Calculated properties

Crystal; System; Theory; Remark; BE(W 4f7/2) relative to the Fermi edge with single-line experimental calibration [eV]; W 4f7/2 CLS relative to the substrate component [eV]; W 4f7/2 initial-state shift vs. the substrate line [eV]; Relaxation contribution to the W 4f7/2 chemical shift with respect to the substrate peak [eV]
0.5 ML O(3-fold hollow)/W(110)-(2×1); "surface W atom (bonded to O and 10 W, and to S of the adsorbate; 1.1 Å below the adsorbate-free surface's top heavy atom) beside reacted EtSH (split into C2H5S (on W) and H (on W)), coverage 0.88 per nm²"; r2SCAN ΔSCF on r2SCAN+rVV10 geometries; "its lab check passed, but had no case like this; other products may be lower"; 31.59; 0.20; 0.32; -0.12